First-principles data

[HSE06 on r2SCAN+rVV10 geometries] 2H-WS2 (P63/mmc) with Cl on 6.25% of the S sites (2.3×10²¹ cm⁻³), bulk layered crystal, periodic array of neutral dopants, at the undoped r2SCAN+rVV10 lattice, site symmetry 3m, no spin-orbit coupling (remark: not checked against measurements; another form is close in energy, and other methods may prefer it): VBM shift upon doping, with host-core alignment = -0.083 eV, unfolded spectral weight of the valence band maximum = 96 %, fraction of the valence band edge state on chlorine = 0.5 %, doping-induced conduction band edge shift (aligned at the host cores) = -0.321 eV, spectral weight retained by the conduction band edge = 78 %, fraction of the conduction band edge state on chlorine = 4.3 %
[r2SCAN meta-GGA] AlN (hexagonal, P63mc) with 2.78% C occupancy on the Al site (1.3×10²¹ cm⁻³), periodic array of neutral dopants, at the undoped r2SCAN lattice, site symmetry m, no spin-orbit coupling (remark: not checked against measurements): VBM shift upon doping, with host-core alignment = 0.036 eV, unfolded spectral weight of the valence band maximum = 82 %, fraction of the valence band edge state on carbon = 0.1 %, spin splitting at the top of the valence band (E_minority − E_majority) = 0.004 eV, doping-induced conduction band edge shift (aligned at the host cores) = -0.241 eV, spectral weight retained by the conduction band edge = 56 %
[r2SCAN meta-GGA] Zn2SnO4 (P4122) with 25% of the Sn sites occupied by Ta (3.1×10²¹ cm⁻³), periodic array of neutral dopants, at the undoped r2SCAN lattice, no spin-orbit coupling (remark: not checked against measurements): VBM shift upon doping, with host-core alignment = -0.127 eV, unfolded spectral weight of the valence band maximum = 95 %, fraction of the valence band edge state on tantalum = 0.4 %, doping-induced conduction band edge shift (aligned at the host cores) = 0.156 eV, spectral weight retained by the conduction band edge = 93 %, fraction of the conduction band edge state on tantalum = 1.8 %
[r2SCAN meta-GGA] 4H polytype of SiC (P6₃mc) with selenium substituted for 6.25% of its silicon atoms (3.0×10²¹ dopants per cm³), periodic array of neutral dopants, site beside 4 C (quasi-cubic), at the undoped r2SCAN lattice, site symmetry m, no spin-orbit coupling (remark: not checked against measurements; another form is close in energy, and other methods may prefer it): VBM shift upon doping, with host-core alignment = -0.054 eV, unfolded spectral weight of the valence band maximum = 86 %, fraction of the valence band edge state on selenium = 3.2 %
[HSE06 on r2SCAN geometries] wurtzite CdS (P63mc) with Cl on 2.78% of the S sites (5.5×10²⁰ cm⁻³), periodic array of neutral dopants, at the undoped r2SCAN+rVV10 lattice, no spin-orbit coupling (remark: not checked against measurements): VBM shift upon doping, with host-core alignment = -0.034 eV, unfolded spectral weight of the valence band maximum = 94 %, fraction of the valence band edge state on chlorine = 0.2 %, doping-induced conduction band edge shift (aligned at the host cores) = -0.116 eV, spectral weight retained by the conduction band edge = 99 %, fraction of the conduction band edge state on chlorine = 0.9 %
[r2SCAN meta-GGA] AlAs (F-43m) with Si on 3.12% of the Al sites (6.8×10²⁰ cm⁻³), periodic array of neutral dopants, at the undoped r2SCAN lattice, no spin-orbit coupling (remark: not checked against measurements): VBM shift upon doping, with host-core alignment = -0.031 eV, unfolded spectral weight of the valence band maximum = 99 %, fraction of the valence band edge state on silicon = 0.3 %, doping-induced conduction band edge shift (aligned at the host cores) = -0.057 eV, spectral weight retained by the conduction band edge = 98 %, fraction of the conduction band edge state on silicon = 4.6 %
[LAK on r2SCAN geometries] InN (hexagonal, P63mc) with 6.25% C occupancy on the In site (2.0×10²¹ cm⁻³), periodic array of neutral dopants, at the undoped r2SCAN lattice, site symmetry m, no spin-orbit coupling (remark: not checked against measurements; the host is distorted throughout the cell): VBM shift upon doping, with host-core alignment = 0.004 eV, unfolded spectral weight of the valence band maximum = 57 %, fraction of the valence band edge state on carbon = 0.1 %, doping-induced conduction band edge shift (aligned at the host cores) = -0.122 eV, spectral weight retained by the conduction band edge = 80 %, fraction of the conduction band edge state on carbon = 0.9 %
[r2SCAN on r2SCAN+rVV10 geometries] R3m γ-InSe with 6.25% Zn_In (Zn concentration 1.1×10²¹ cm⁻³), bulk layered crystal, periodic array of neutral dopants, site beside 3 Se and 1 In (in its layer's lower half, along z), at the undoped r2SCAN+rVV10 lattice, site symmetry 3m, no spin-orbit coupling (remark: not checked against measurements; another form is close in energy, and other methods may prefer it): VBM shift upon doping, with host-core alignment = 0.181 eV, unfolded spectral weight of the valence band maximum = 93 %, fraction of the valence band edge state on zinc = 2.2 %, spin splitting at the top of the valence band (E_minority − E_majority) = 0.053 eV, doping-induced conduction band edge shift (aligned at the host cores) = 0.093 eV, spectral weight retained by the conduction band edge = 96 %
[HSE06 on r2SCAN geometries] 1.5×10²¹ cm⁻³ Tl-doped Si3Ge (P-4m2 host, Si-site dopant fraction 4.17%), ordered alloy, periodic array of neutral dopants, site beside 2 Si and 2 Ge, at the undoped r2SCAN lattice, site symmetry mm2, no spin-orbit coupling (remark: not checked against measurements; another form is close in energy, and other methods may prefer it): VBM shift upon doping, with host-core alignment = 0.353 eV, unfolded spectral weight of the valence band maximum = 80 %, fraction of the valence band edge state on thallium = 10 %, doping-induced conduction band edge shift (aligned at the host cores) = 0.078 eV, spectral weight retained by the conduction band edge = 95 %, fraction of the conduction band edge state on thallium = 2.0 %
[HSE06 on r2SCAN+rVV10 geometries] 2H-stacked WSe2 (P63/mmc) in which phosphorus substitutes for 2.08% of the selenium atoms (impurity density 6.7×10²⁰ cm⁻³), bulk layered crystal, periodic array of neutral dopants, at the undoped r2SCAN+rVV10 lattice, no spin-orbit coupling (remark: not checked against measurements): VBM shift upon doping, with host-core alignment = 0.175 eV, unfolded spectral weight of the valence band maximum = 88 %, fraction of the valence band edge state on phosphorus = 5.8 %, doping-induced conduction band edge shift (aligned at the host cores) = 0.038 eV, spectral weight retained by the conduction band edge = 99 %, fraction of the conduction band edge state on phosphorus = 0.2 %
[TASK on r2SCAN geometries] O-doped cubic BN (F-43m) with 3.12% of the N sites substituted (2.7×10²¹ cm⁻³), periodic array of neutral dopants, at the undoped r2SCAN lattice, no spin-orbit coupling (remark: not checked against measurements): VBM shift upon doping, with host-core alignment = -0.132 eV, unfolded spectral weight of the valence band maximum = 99 %, fraction of the valence band edge state on oxygen = 1.6 %, doping-induced conduction band edge shift (aligned at the host cores) = -0.159 eV, spectral weight retained by the conduction band edge = 98 %, fraction of the conduction band edge state on oxygen = 2.3 %
[TASK on r2SCAN geometries] F-43m SiGe with [Se_Si] = 1.5×10²¹ cm⁻³ (6.25% of Si sites), ordered alloy, periodic array of neutral dopants, at the undoped r2SCAN lattice, site symmetry -43m, no spin-orbit coupling (remark: not checked against measurements; its carriers are neither clearly free nor bound): VBM shift upon doping, with host-core alignment = -0.203 eV, unfolded spectral weight of the valence band maximum = 93 %, fraction of the valence band edge state on selenium = 4.0 %
[r2SCAN meta-GGA] F-43m AlAs with [C_Al] = 1.4×10²¹ cm⁻³ (6.25% of Al sites), periodic array of neutral dopants, at the undoped r2SCAN lattice, no spin-orbit coupling (remark: not checked against measurements): VBM shift upon doping, with host-core alignment = 0.044 eV, unfolded spectral weight of the valence band maximum = 95 %, fraction of the valence band edge state on carbon = 1.1 %, spin splitting at the top of the valence band (E_minority − E_majority) = 0.021 eV, doping-induced conduction band edge shift (aligned at the host cores) = -0.029 eV, spectral weight retained by the conduction band edge = 92 %
[r2SCAN meta-GGA] substitutionally Te-doped InAlP2 (P-4m2, 1.56% of P sites, 3.4×10²⁰ cm⁻³), ordered alloy, periodic array of neutral dopants, at the undoped r2SCAN lattice, no spin-orbit coupling (remark: not checked against measurements): VBM shift upon doping, with host-core alignment = -0.018 eV, unfolded spectral weight of the valence band maximum = 99 %, fraction of the valence band edge state on tellurium = 1.2 %, doping-induced conduction band edge shift (aligned at the host cores) = -0.040 eV, spectral weight retained by the conduction band edge = 97 %, fraction of the conduction band edge state on tellurium = 1.1 %
[TASK on r2SCAN+rVV10 geometries] HfS2 (P-3m1) with Br replacing 2.08% of the S atoms, i.e. 6.2×10²⁰ Br atoms per cm³, bulk layered crystal, periodic array of neutral dopants, at the undoped r2SCAN+rVV10 lattice, no spin-orbit coupling (remark: not checked against measurements): VBM shift upon doping, with host-core alignment = -0.054 eV, unfolded spectral weight of the valence band maximum = 98 %, fraction of the valence band edge state on bromine = 0.9 %, doping-induced conduction band edge shift (aligned at the host cores) = -0.037 eV, spectral weight retained by the conduction band edge = 90 %, fraction of the conduction band edge state on bromine = 0.2 %
[HSE06 on r2SCAN geometries] α-Ga2O3:F (R-3c) with F_O on 4.17% of O sites, 2.6×10²¹ cm⁻³, periodic array of neutral dopants, at the undoped r2SCAN lattice, no spin-orbit coupling (remark: not checked against measurements): VBM shift upon doping, with host-core alignment = -0.084 eV, unfolded spectral weight of the valence band maximum = 91 %, fraction of the valence band edge state on fluorine = 0.2 %, doping-induced conduction band edge shift (aligned at the host cores) = -0.415 eV, spectral weight retained by the conduction band edge = 99 %, fraction of the conduction band edge state on fluorine = 1.1 %